Computed values

compound	symmetry	theory	remark	result
CaCeF8Na2	I-4m2	DFT (r2SCAN)	-	nearest neighbours (Ce–F) 2.27 Å; nearest neighbours (Ca–F) 2.35 Å; nearest neighbours (Na–F) 2.40 Å
Ta4W	I4/m	DFT (r2SCAN)	-	states at the Fermi level 1.01 per eV per atom
Ga2SbSe4	P4/nnc	r2SCAN+rVV10	-	electron density of states mass 0.93 m_e; effective density of conduction states at 300 K 2.3e+19 per cm³; distance to the next conduction band 0.00 eV; hole mass 2.0 m_e; hole density of states mass 3.6 m_e; effective density of valence states at 300 K 1.7e+20 per cm³
AuNi2Pt	P4/nmm	DFT (r2SCAN)	-	unscreened plasma energy of free electrons 5.94 eV; least unscreened plasma energy over polarisations 5.39 eV; plasmonic quality −ε1/ε2 at 633 nm 0.71; sunlight absorbed by an opaque piece 28 %; daylight through a 10 nm film 24 %; width of hyperbolic range 0.00 eV
Ba3Bi7Pd2	Cmmm	r2SCAN+rVV10	-	absorption of a small sphere in water (400 to 700 nm) 20 μm²/μm³; absorption of a small sphere in water (700 to 1350 nm) 5.2 μm²/μm³
HfPtZr2	Imm2	DFT (r2SCAN)	-	volume 20.1 Å³ per atom
GeNa2S3	P2_1/c	r2SCAN shifted to the HSE06 gap	-	refractive index at 589 nm (nearly perpendicular to the ab plane) 2.11; refractive index at 589 nm (at 8° from a) 2.15; refractive index at 589 nm (along b) 2.16
TlScSn2Br8	P-1	r2SCAN+rVV10	-	energy above hull 50 meV/atom; cohesive energy 3.30 eV/atom; density 4.99 g/cm³; formation energy with spin-orbit coupling -1.169 eV/atom
CuGe4Ho2O12	P-1	DFT (r2SCAN)	-	electron mass (at 13° from [1−10]) 4.3 m_e; electron mass (at 6° from the normal to the ab plane) 10 m_e; electron mass (at 10° from [110]) 33 m_e
C17H16N4O2	P-1	r2SCAN+rVV10	-	electron mass (at 3° from a) 1.1 m_e; electron mass (at 8° from [01−1]) 3.2 m_e; electron mass (at 6° from [011]) 6.0 m_e
GaPdRuZr	I-4m2	DFT (r2SCAN)	-	states at the Fermi level per eV per atom of its element (Zr 4d) 0.33; states at the Fermi level per eV per atom of its element (Ru 4d) 0.28; states at the Fermi level per eV per atom of its element (Pd 4d) 0.13; states at the Fermi level per eV per atom of its element (Ga 4s) 0.016; states at the Fermi level per eV per atom of its element (Ga 4p) 0.23
kagome Fe3Sn2	R-3m	DFT (r2SCAN)	-	resistivity times mean free path along worst axis 22.3 ×10⁻¹⁶ Ω m²; spin polarisation of current 75 %
Mg6Zn5	C2/m	DFT (r2SCAN)	-	formation energy -0.05 eV per atom
Mn2Pt5Rh	Pbam	DFT (r2SCAN)	-	magnetic moment 1.09 μB per atom
Ti2CrPd	P4/mmm	DFT (r2SCAN)	-	mean Bader charge (Ti) 1.14 e; mean Bader charge (Cr) -0.90 e; mean Bader charge (Pd) -1.38 e
KAuZrTe3	P21/m	hybrid DFT (HSE06)	-	theoretical band gap 0.41 eV
SrMg2Zn2Ga2	R-3m	DFT (r2SCAN)	-	electrons per atom (filled shells, Zn 3d) 10; band centre from the Fermi level (filled shells, Zn 3d) -7.64 eV; electrons per atom (filled shells, Ga 4s) 1.6; band centre from the Fermi level (filled shells, Ga 4s) -6.58 eV; electrons per atom (filled shells, Ga 4p) 3.8; band centre from the Fermi level (filled shells, Ga 4p) -2.31 eV
CaHf2N4Zn	Cmcm	DFT (r2SCAN)	-	formation energy -1.44 eV per atom
Fe5NiPt2	Pbam	DFT (r2SCAN)	-	resistivity times mean free path along worst axis 12.5 ×10⁻¹⁶ Ω m²; spin polarisation of current 71 %
Ni2Pt6Rh	C2/m	DFT (r2SCAN)	-	nearest neighbours (Ni–Pt) 2.59 Å; nearest neighbours (Rh–Pt) 2.68 Å
CoFeHfSn	F-43m	DFT (r2SCAN)	-	unscreened plasma energy of free electrons 3.49 eV; lowest plasmon 18.00 eV; sunlight absorbed by an opaque piece 51 %; daylight through a 10 nm film 30 %; mean interband ε2 from 800 to 2500 nm 22
CuGa2NiY	I-4m2	DFT (r2SCAN)	-	volume 16.5 Å³ per atom
Bi2FeIrO8	Cmmm	r2SCAN+U	-	magnetisation 0.25 T; spin polarisation at Fermi level -19 %
LiTl3Mo2O8	P63mc	DFT (r2SCAN)	-	distance to the next valence band 0.00 eV
Mn3Rh13	Amm2	DFT (r2SCAN)	metallic, and in good metals electrons carry most of the heat	bulk over shear modulus 1.82; longitudinal sound speed 5.94 km/s; transverse sound speed 3.34 km/s; mean sound speed 3.72 km/s; Debye temperature 463 K; minimum lattice thermal conductivity 1.2 W/(m K)
Al4Au3Ca2Pt	P-4m2	DFT (r2SCAN)	-	colour CIELAB (L*) 85; colour CIELAB (a*) 2; colour CIELAB (b*) 1; colour CIELAB (C*) 2
AgAlBa	C2/m	DFT (r2SCAN)	-	plasma frequency 2.92 eV; rms Fermi velocity 3.94 ×10⁵ m/s; resistivity times mean free path 24.2 ×10⁻¹⁶ Ω m²; lowest plasma frequency 2.32 eV; highest plasma frequency 3.39 eV; resistivity times mean free path along best axis 19.0 ×10⁻¹⁶ Ω m²
AgAt2Li	P3m1	r2SCAN+rVV10	-	hole mass (in the ab plane) 0.75 m_e; hole mass (along c) 4.7 m_e
H7Li3Ru	P4_2/mnm	r2SCAN + spin-orbit coupling	-	valence spin splitting 0.00 meV; valence spin splitting coefficient α 0.00 eV Å; conduction spin splitting 0.00 meV; conduction spin splitting coefficient α 0.00 eV Å
Zr4RuN2	Cmcm	DFT (r2SCAN)	-	unscreened plasma energy of free electrons 3.15 eV; least unscreened plasma energy over polarisations 2.63 eV; lowest plasmon 13.84 eV; plasmonic quality −ε1/ε2 at 633 nm 0.09; sunlight absorbed by an opaque piece 45 %; daylight through a 10 nm film 28 %
CaMgZn4	F-43m	DFT (r2SCAN)	metallic, and in good metals electrons carry most of the heat	bulk over shear modulus 2.89; longitudinal sound speed 4.22 km/s; transverse sound speed 2.05 km/s; mean sound speed 2.31 km/s; Debye temperature 263 K; minimum lattice thermal conductivity 0.68 W/(m K)
Ag2Co2NpS6	C2/m	DFT (r2SCAN)	-	electron density of states mass 2.5 m_e; effective density of conduction states at 300 K 9.7e+19 per cm³; distance to the next conduction band of its spin 0.10 eV; distance to the conduction bottom of the other spin 0.00 eV; hole mass 1.4 m_e; hole density of states mass 1.6 m_e